Calculated properties

Crystal; Space group; Functional; Result
F2FeN2; C2/m; r2SCAN+rVV10; hole effective mass along a 41 m₀
Bi2NpSe6Tl3; C2/m; r2SCAN+rVV10; "hole effective mass at 6° from the c* axis 2.9 m₀; effective hole mass parallel to b 5.7 m₀; effective mass of holes at 6° to the a-axis 9.0 m₀"
Al7S12Tl3; P2_1; DFT-r2SCAN; "effective hole mass along a direction tilted 13° from the c axis 0.68 m₀; effective hole mass parallel to b 3.3 m₀; hole mass 13° off the bc-plane normal 4.4 m₀"
LiCuUS3; Cmcm; DFT-r2SCAN; "effective hole mass along the crystallographic c axis 4.1 m₀; hole effective mass along a 6.8 m₀; effective hole mass parallel to b 23 m₀"
B9BaLiO15; R3c; DFT-r2SCAN; "basal-plane hole effective mass 31 m₀; effective hole mass along the crystallographic c axis 16 m₀"
BiSb7Te12; C2/m; r2SCAN+rVV10; "hole effective mass along a 0.099 m₀; effective hole mass parallel to b 0.10 m₀; effective mass of holes along c* 0.27 m₀"
Cl6GePbTl2; C2/m; r2SCAN+rVV10; "effective hole mass along a direction tilted 4° from the c axis 0.24 m₀; hole mass 4° off the bc-plane normal 0.29 m₀; effective hole mass parallel to b 0.34 m₀"
KNaTl2I4; P2/m; r2SCAN+rVV10; "hole effective mass at 3° from the c* axis 0.52 m₀; effective mass of holes at 3° to the a-axis 1.2 m₀; effective hole mass parallel to b 1.3 m₀"
F8Mn2Zr; I-4; r2SCAN+U; basal-plane hole effective mass 6.9 m₀
C9H8INO2S; P-1; r2SCAN+rVV10; "hole effective mass at 23° from [111] 9.4 m₀; hole mass 31° off the bc-plane normal 14 m₀; hole effective mass at 7° from [11−1] 41 m₀"
F2I2Os; Cmmm; r2SCAN+rVV10; "hole effective mass along a 0.48 m₀; effective hole mass parallel to b 0.75 m₀; effective hole mass along the crystallographic c axis 0.84 m₀"
TlFeVSe3; P21/m; DFT-r2SCAN; "effective hole mass parallel to b 1.2 m₀; hole effective mass at 4° from [10−1] 17 m₀; hole effective mass at 15° from [101] 21 m₀"
CsKO4Sb2; C2; DFT-r2SCAN; "effective hole mass along a direction tilted 6° from the c axis 1.3 m₀; hole mass 6° off the bc-plane normal 14 m₀; effective hole mass parallel to b 14 m₀"
LiAgCuF6; C2/c; DFT-r2SCAN; "hole effective mass at 14° from the c* axis 3.7 m₀; effective hole mass parallel to b 5.0 m₀; effective mass of holes at 14° to the a-axis 5.2 m₀"
MnMoO6Sr2; I4/m; r2SCAN+U; "basal-plane hole effective mass 1.8 m₀; effective hole mass along the crystallographic c axis 5.0 m₀"
Hf2ON2; P1; DFT-r2SCAN; "hole effective mass at 10° from [101] 1.3 m₀; hole effective mass at 19° from the normal to the ac plane 2.3 m₀; hole effective mass at 16° from [10−1] 3.7 m₀"